Computed values

Calculations on an In atom (neighbours O at 2.13, 2.15, 2.16, 2.19, 2.20 and 2.26 Å; nearest metal Zn at 2.90 Å; 5.13 Å from the defect) at an O vacancy holding one H (charge 0; as H on metal; the missing O was bonded to 1 In and 2 Ga; nearest metals In at 1.5 Å, Ga at 1.8 Å, Zn at 2.3 Å, Ga at 2.8 Å and Zn at 3.7 Å) in amorphous In-Ga-Zn-O (In:Ga:Zn = 1:2:1) with DFT-r2SCAN (remark: not checked against measurements; a learned potential made the glass; this method's Ga and In couplings were 30 to 70% too small in two measured radicals; the isotropic part lacks core polarization; this form is never the stable one in HSE06) yield a ¹¹⁵In Fermi contact hyperfine coupling of 42.1 MHz, a smallest-magnitude principal value of the ¹¹⁵In hyperfine tensor of 39.5 MHz, a principal ¹¹⁵In hyperfine coupling constant of intermediate magnitude of 39.7 MHz and a strongest principal hyperfine coupling to the indium-115 nucleus of 47.1 MHz. With r²SCAN+rVV10, we obtain for EtOH adsorbed on amorphous Al2O3 with 7.2 OH per nm² (molecularly adsorbed at 0.90 per nm²) (remark: not checked against measurements; one small patch, and a learned potential made the glass; the surface is metastable, as it has a lower form) an E_ads (negative for stable adsorption) of -1.16 eV. Calculations on the aqueous conversion of [Cu(CN)(H2O)3] (roughly tetrahedral, singlet, ligand bound by 1 C) to [Cu(CN)(H2O)2] (trigonal planar, singlet, ligand bound by 1 C) (balanced by liquid water; ligand, in any protonation state: cyanide) with LC-ωPBE-D3(BJ)/SMD//B3LYP-D4 with no outer waters (remark: not checked against measurements) yield a standard Gibbs energy change at 25 °C of -8.8 kJ/mol. With DFT-r2SCAN, we obtain for the vacancy–H complex (v_Si–Hᵢ) in beta-silicon nitride (charge -3, Cs symmetry, local vibrational mode: the 2nd highest of 2 found about its light atoms, a bend or wag of H across its bond to N) a ν_harm of 1209 1/cm and a mode wavenumber in the harmonic approximation (one N 1.03 Å from the defect's H labelled as ¹⁵N rather than ¹⁴N) of 1195 1/cm. Calculations on substitutional Er on the Zn site (Er_Zn) in indium gallium zinc oxide (R3m, #160) (ordered cell, q = +1, no phonon-electron scattering, n_def = 1e20 cm⁻³, isotropic average) with HSE06 (partly with r²SCAN force constants) + T-matrix and Boltzmann transport (remark: the same calculation in r2SCAN missed its lab check on dopants that give free carriers; the defect's scattering is probably a little low; the real, disordered material conducts heat much less well) yield a LTC at 300 K with the defect modelled solely by changes in interatomic force constants of 22.7 W/(m·K). Calculations on hafnium tetrafluoride (C2/c, #15) with rev-vdW-DF2 (remark: has imaginary modes) yield a phonon cutoff frequency ν_max, excluding LO–TO splitting of 687 1/cm, a zero-point energy of 0.053 eV per atom and a S_vib at 298 K per mole of formula units of 117.4 J/(mol K). Calculations on Cl⁻ formation from gas-phase Si₂HCl₅⁻ by neutral loss of SiCl₃SiHCl (parent molecule: pentachlorodisilane) with ωB97M-V//ωB97X-D3(BJ) (remark: not checked against measurements) yield an E_diss at 0 K of 2.11 eV. With harmonic transition-state theory on RPBE//rev-vdW-DF2, we obtain for the reaction Ni(CH3CH(CH2)CH3)Cl* + H* → NiCl* + CH3CH(CH3)CH3* on Al/Ni-terminated NiAl(110) a log10 of the forward reaction rate per site in s⁻¹ at unit coverages and 200 °C of 9.5, a log10 of the forward reaction rate per site in s⁻¹ at unit coverages and 300 °C of 10.2, a log10 of the forward reaction rate per site in s⁻¹ at unit coverages and 400 °C of 10.6 and a log10 of the backward rate constant in site⁻¹ s⁻¹ at 300 °C and unit coverages of 5.4. Calculations on the vacancy–vacancy complex (v_O–v_O) in monoclinic zirconia (P2₁/c, #14) (charge +1, spin 1/2, on the O site with 4 Zr at a mean 2.21 Å and the O site with 3 Zr at a mean 2.09 Å, about C1 symmetry, nucleus: Zr with 5 O at 2.03 to 2.23 Å, 3.47 Å from the atom with the most spin) with r²SCAN on HSE06 geometries (remark: hardly checked against measurements for such a metal; the orbital term is left out, and may be large; the isotropic part lacks core polarization; in a test radical the isotropic part was over 25% off the all-electron value) yield an anisotropic component (A∥ − A_iso)/2 of the ⁹¹Zr hyperfine tensor of -10.4 MHz. With DFT-PBEsol, we obtain for a 5-atom iridium nucleus on the surface of monolayer MoS₂ (putative global minimum, unreacted with the surface) (remark: the same calculation in r2SCAN+rVV10 missed its lab check; rests on an intact structure that is metastable against reacting with the surface; the program warned about an electronic state) an E_frag (3 + 2 atoms, fragments adsorbed) of 3.08 eV. With transition-state theory on HSE06-D3(BJ)//r²SCAN+rVV10, we obtain for the reaction O-Si(nPr)(OMe)2* + H → O-Si(OMe)2* + C3H8 (ligand's removal by a hydrogen atom; following O-H* + Si(nPr)(OMe)3 → O-Si(nPr)(OMe)2* + MeOH; the grafted Si is bonded to one O of the surface) on silanol-terminated SiO₂(101) in the α-cristobalite structure, α_OH = 4.9 OH/nm² (single silanols only) (1.63 nm² surface cell) (remark: not checked against measurements) a lg(r/s⁻¹) per free surface site, gas → TS, 1 Torr, 100 °C of -12.9, a lg(r/s⁻¹) per free surface site, gas → TS, 1 Torr, 200 °C of -9.1, a lg(r/s⁻¹) per free surface site, gas → TS, 1 Torr, 300 °C of -6.5 and a lg(r/s⁻¹) per free surface site, gas → TS, 1 Torr, 400 °C of -4.8. With r²SCAN on r²SCAN+rVV10 geometries, we obtain for a surface Ru atom (bonded to 9 Ru, and to O of the adsorbate; level with the adsorbate-free surface's top heavy atom) beside the adsorbed product of the step MoO2Cl* → MoO2* + Cl* (earlier: MoO2Cl2 dissociates at its bond to Cl) on bare Ru(0001) (coverage 0.99 per nm²) (remark: the product may have lower forms) a Q_Bader of Ru (ground state) of 0.18 e and a Ru Bader charge (core-hole state, incl. hole charge) of -0.12 e. Calculations on the intermediate in the aqueous cleavage of the Sc-O bond of Sc(OH)2(H2O)-OSc(OH)2(H2O) (a cluster model of Sc2O3) by HCl (3 further explicit waters, etchant at 1 mol/L, its parts already together, a path on which the metal first binds the new group; at this point: with the bond whole and a new group other than water on the metal) with B3LYP-D4/C-PCM yield a length of the Sc–O bond to the leaving group of 2.101 Å, a length of the new Sc-Cl bond of 2.608 Å and a bond angle between the newly attached and departing groups of 91 degrees. Calculations on individual Au atom on a free-standing 1H-MoTe₂ monolayer in which O occupies one Te site of the upper Te plane (at the transition state for crossing the sheet) with r²SCAN+rVV10 yield a distortion energy of the sheet of 3.42 eV. With r²SCAN ΔSCF on r²SCAN+rVV10 geometries, we obtain for a Cl atom (in ClMoO2; bonded to Mo, and to Ti of the surface) of the adsorbed product of the step MoO2Cl2 → MoO2Cl* + Cl* on bare rutile TiO2(110) (coverage 0.87 per nm²) (remark: its lab check passed, but had no case like this; the product may have lower forms) a BE(Cl 2p3/2) relative to E_vac of the surface prior to adsorption (single-line experimental calibration) of 204.43 eV. Calculations on wurtzite AlN co-doped with Be (4.17% of cation sites) and Hf (4.17% of cation sites) (σ = 0, single SQS configuration, Al₄₄Be₂Hf₂N₄₈) with DFT-PBEsol yield a low-frequency dielectric constant for E ⊥ c, clamped cell of 8.69 and a static dielectric constant along c at fixed strain of 10.51. Calculations on the gas-phase dissociative ionization e⁻ + SbH2(NHMe) → SbH(NHMe)⁺ + H + 2 e⁻ with B2GP-PLYP-D3(BJ)//ωB97X-D3(BJ) (remark: not checked against measurements) yield a thermochemical threshold at 0 K of 9.46 eV. With PBEsol on HSE06 geometries, we obtain for the vacancy–H complex (v_Ge–Hᵢ) in argutite (germanium dioxide) (q = -2, S = 1/2, approximate Cs symmetry) an integrated spin density summed over all Ge sites of -0.02 electrons, an integrated spin density summed over all H sites of 0.00 electrons and an integrated spin density summed over all O sites of 1.02 electrons. With optB88-vdW//rev-vdW-DF2, we obtain for CH₃CH₂CH₂C* dissociation to CH₂CH₂CH₂C* + H* at the (211) surface of iridium (remark: the same calculation in rev-vdW-DF2 missed its lab check) an E_TS − E_IS, with the adsorbed reactant as initial state of 0.39 eV. Calculations on gaseous Si(OMe)2(OiPr) (name: isopropoxodimethoxosilicon) with ωB97M-V without VV10//ωB97X-D3(BJ) (remark: not checked against measurements) yield a mean electronic polarisability at zero frequency of 15.7 Å3. With ωB97M-V/SMD//B3LYP-D4, we obtain for Si–C bond oxidation by H₂O₂ in aqueous solution for the Si(OH)₃-CH₃ cluster model of low-k organosilicate glass (stepwise oxidation mechanism, 3 additional explicit waters, etchant concentration 1 mol/L) (remark: this method missed its lab check; the change with temperature is unreliable; probably too high, as this functional overestimates saddles with a long O-O bond) a Gibbs free energy barrier at 80 °C (largest rise from the reactants or any preceding minimum) of 185.3 kJ/mol and a log10 k (Eyring, per bond, k in s⁻¹, 80 °C, 1 M etchant) of -14.5. Calculations on the gas-phase reaction HfCpCl3 + SiH(OSiH3)3 → Hf(Si(OSiH3)3)CpCl2 + HCl (second reactant: a molecular model of a hydride; surface modeled: silica) with transition-state theory with Eckart tunneling on ωB97M-V//ωB97X-D3(BJ) (remark: not checked against measurements; another of the model's groups binds in the highest saddle, which may lie too low) yield a log10 k_HPL at 100 °C (k in cm³/molecule/s) of -46.2, a log10 k_HPL at 200 °C (k in cm³/molecule/s) of -40.0, a log10 k_HPL at 300 °C (k in cm³/molecule/s) of -35.9 and a log10 k_HPL at 400 °C (k in cm³/molecule/s) of -33.0. With harmonic transition-state theory on rev-vdW-DF2, we obtain for the reaction SiF₂N(CH₃)₂(a) → SiFN(CH₃)₂(a) + F(a) on RhSi(011) in the MnP structure with Si termination (axes b < a < c) (remark: this method missed its lab check on barriers) a log10 k_f(200 °C) in s⁻¹ of 6.3, a log10 k_f(300 °C) in s⁻¹ of 7.4, a log10 k_f(400 °C) in s⁻¹ of 8.2 and a log10 of the backward rate constant in site⁻¹ s⁻¹ at 300 °C and unit coverages of 6.4. Calculations on the reaction Ga(hfac)2* + F* → Ga vacancy + GaF(hfac)2(g) at a top Ga atom (originally bonded to 6 F) on GaF3(01-12) at its sixfold site (2.01 nm² cell) with ωB97M-V//r²SCAN+rVV10 (remark: not checked against measurements; a state may be metastable) yield a desorption energy of the volatile etch product of 4.31 eV.